{"formula": "amorphous In-Ga oxide (In:Ga = 3:1)", "case": "10 non-hydroxyl O atoms (those within 4 Å of the defect) at interstitial H (charge +1; as a hydroxyl; nearest metals In at 2.7 Å, In at 2.7 Å, In at 2.8 Å, Ga at 3.1 Å and In at 3.5 Å)", "xc": "DFT-r2SCAN", "remark": "not checked against measurements; a learned potential made the glass; without the cell's charged background, about 0.2 eV higher per unit of positive charge", "average initial-state O 1s BE shift vs. the same atoms in the defect-free cell [eV]": 0.11}
{"formula": "amorphous Ga-Zn-O with Ga:Zn = 1:5", "case": "19 non-hydroxyl O atoms (those within 4 Å of the defect) at an O vacancy holding two H (charge +2; as one H on metal and a hydroxyl; the missing O was bonded to 2 Ga and 1 Zn; nearest metals Ga at 1.7 Å, Zn at 2.0 Å, Ga at 2.9 Å, Zn at 3.0 Å and Ga at 3.3 Å)", "xc": "DFT-r2SCAN", "remark": "not checked against measurements; a learned potential made the glass; without the cell's charged background, about 0.2 eV higher per unit of positive charge", "average initial-state O 1s BE shift vs. the same atoms in the defect-free cell [eV]": 0.23}
{"formula": "amorphous Ga₂O₃ (a-Ga₂O₃)", "case": "13 O atoms (those within 4 Å of the defect) at an O vacancy (charge +2; the missing O was bonded to 3 Ga; nearest metals Ga at 1.9 Å, Ga at 2.4 Å, Ga at 2.7 Å, Ga at 3.0 Å and Ga at 3.2 Å)", "xc": "DFT-r2SCAN", "remark": "not checked against measurements; a learned potential made the glass; without the cell's charged background, about 0.2 eV higher per unit of positive charge", "average initial-state O 1s BE shift vs. the same atoms in the defect-free cell [eV]": 0.31}
{"formula": "amorphous In-Ga-O with In:Ga = 2:1", "case": "11 O atoms (those within 4 Å of the defect) at interstitial H (charge -1; as H on metal; nearest metals Ga at 1.7 Å, In at 1.9 Å, Ga at 3.0 Å, In at 3.2 Å and In at 3.4 Å)", "xc": "DFT-r2SCAN", "remark": "not checked against measurements; a learned potential made the glass; the structure isn't a minimum in HSE06; usually not the lowest form at this charge; without the cell's charged background, about 0.2 eV higher per unit of positive charge", "average initial-state O 1s BE shift vs. the same atoms in the defect-free cell [eV]": -0.22}
{"formula": "amorphous In-Ga-Zn-O (In:Ga:Zn = 3:2:1)", "case": "16 O atoms (those within 4 Å of the defect) at an O vacancy holding one H (charge -1; as H on metal; the missing O was bonded to 3 In; nearest metals In at 1.9 Å, In at 2.0 Å, In at 2.4 Å, In at 3.0 Å and Ga at 3.5 Å)", "xc": "DFT-r2SCAN", "remark": "not checked against measurements; a learned potential made the glass; metals trap two of the electrons, and in HSE06 such forms are almost never as stable as charge +1; without the cell's charged background, about 0.2 eV higher per unit of positive charge", "average initial-state O 1s BE shift vs. the same atoms in the defect-free cell [eV]": -0.09}
{"formula": "amorphous In-Zn-O with In:Zn = 5:1", "case": "10 non-hydroxyl O atoms (those within 4 Å of the defect) at interstitial H (charge -1; as a hydroxyl; nearest metals In at 2.5 Å, In at 2.5 Å, In at 2.6 Å, In at 2.9 Å and In at 2.9 Å)", "xc": "DFT-r2SCAN", "remark": "not checked against measurements; a learned potential made the glass; the structure isn't a minimum in HSE06; it may ionize in a larger cell; metals trap two of the electrons, and in HSE06 such forms are almost never as stable as charge +1; includes a lasting rearrangement of the glass; without the cell's charged background, about 0.2 eV higher per unit of positive charge", "average initial-state O 1s BE shift vs. the same atoms in the defect-free cell [eV]": -0.08}
{"formula": "amorphous InGaZnO4 (cooled at 3 K/ps)", "case": "16 O atoms (those within 4 Å of the defect) at an O vacancy with one H 2.9 Å away (charge -1; as H on metal; the missing O was bonded to 3 In; the metals nearest to the vacant site are In at 1.9 Å, In at 1.9 Å, In at 2.0 Å, Zn at 2.9 Å and Ga at 3.5 Å)", "xc": "DFT-r2SCAN", "remark": "not checked against measurements; a learned potential made the glass; metals trap two of the electrons, and in HSE06 such forms are almost never as stable as charge +1; includes a lasting rearrangement of the glass; without the cell's charged background, about 0.2 eV higher per unit of positive charge", "average initial-state O 1s BE shift vs. the same atoms in the defect-free cell [eV]": -0.08}
{"formula": "amorphous In-Ga-Zn-O (In:Ga:Zn = 1:1:2)", "case": "18 non-hydroxyl O atoms (those within 4 Å of the defect) at an O vacancy holding two H (charge +2; as one H on metal and a hydroxyl; the missing O was bonded to 1 In, 1 Ga and 2 Zn; nearest metals Zn at 2.0 Å, Zn at 2.0 Å, In at 2.2 Å, Ga at 2.4 Å and Zn at 3.4 Å)", "xc": "DFT-r2SCAN", "remark": "not checked against measurements; a learned potential made the glass; without the cell's charged background, about 0.2 eV higher per unit of positive charge", "average initial-state O 1s BE shift vs. the same atoms in the defect-free cell [eV]": 0.23}
{"formula": "amorphous Ga-Zn-O with Ga:Zn = 2:1", "case": "13 O atoms (those within 4 Å of the defect) at an O vacancy holding one H (charge +1; as H on metal; the missing O was bonded to 2 Ga and 1 Zn; nearest metals Ga at 1.9 Å, Zn at 2.0 Å, Ga at 2.5 Å, Ga at 2.5 Å and Zn at 3.5 Å)", "xc": "DFT-r2SCAN", "remark": "not checked against measurements; a learned potential made the glass; includes a lasting rearrangement of the glass; without the cell's charged background, about 0.2 eV higher per unit of positive charge", "average initial-state O 1s BE shift vs. the same atoms in the defect-free cell [eV]": 0.32}
{"formula": "amorphous In-Ga-O with In:Ga = 1:5", "case": "20 O atoms (those within 4 Å of the defect) at an O vacancy holding two H (charge 0; as two H on metals; the missing O was bonded to 1 In and 2 Ga; nearest metals Ga at 2.0 Å, In at 2.0 Å, Ga at 2.4 Å, Ga at 3.0 Å and Ga at 3.2 Å)", "xc": "DFT-r2SCAN", "remark": "not checked against measurements; a learned potential made the glass", "average initial-state O 1s BE shift vs. the same atoms in the defect-free cell [eV]": 0.05}
{"formula": "amorphous In₂O₃ (a-In₂O₃)", "case": "11 non-hydroxyl O atoms (those within 4 Å of the defect) at interstitial H (charge +1; as a hydroxyl; nearest metals In at 2.4 Å, In at 2.7 Å, In at 2.7 Å, In at 2.8 Å and In at 2.8 Å)", "xc": "DFT-r2SCAN", "remark": "not checked against measurements; a learned potential made the glass; without the cell's charged background, about 0.2 eV higher per unit of positive charge", "average initial-state O 1s BE shift vs. the same atoms in the defect-free cell [eV]": 0.10}
{"formula": "amorphous In-Zn oxide (In:Zn = 2:1)", "case": "9 O atoms (those within 4 Å of the defect) at interstitial H (charge -1; as H on metal; nearest metals Zn at 1.7 Å, In at 2.1 Å, In at 3.0 Å, Zn at 3.3 Å and In at 3.9 Å)", "xc": "DFT-r2SCAN", "remark": "not checked against measurements; a learned potential made the glass; usually not the lowest form at this charge; without the cell's charged background, about 0.2 eV higher per unit of positive charge", "average initial-state O 1s BE shift vs. the same atoms in the defect-free cell [eV]": -0.13}